First-principles data

| crystal | symmetry | case | functional | remark | result |
|---|---|---|---|---|---|
| tetragonal PdBi$_2$ | - | - | PBE+D3(BJ) | - | electronic DOS in a window of about ±0.2 eV centered on the Fermi energy 0.395 states/eV per atom; average band velocity magnitude at E$_F$ 9.041 10⁵ m/s; shear modulus (VRH average) 22.53 GPa; polycrystalline Young's modulus (Hill) 61.11 GPa; second-order elastic constant C$_{11}$ 109.0 GPa; second-order elastic constant C$_{12}$ 64.60 GPa |
| GeTiO$_4$ | F-43m, cubic | in the unit cell of GeSiO$_4$ | DFT (LDA) | - | calculated band gap 5.26 eV |
| InGaAl4P6 | C222 | -0.75% uniaxial strain along [010] | WC | doubtful | effective mass of electrons 0.33 m_0 |
| TaPt$_2$Si | Pmc2$_1$, orthorhombic | uniaxial [001] strain of +0.75% | DFT-PBE | - | lattice parameter along the a axis 4.506 Å; b lattice parameter 5.033 Å; c lattice constant 5.649 Å; density 15.53 g cm⁻³; mean nearest-neighbour distance 2.528 Å; shortest center-to-vertex distance in the Pt coordination polyhedron 2.457 Å |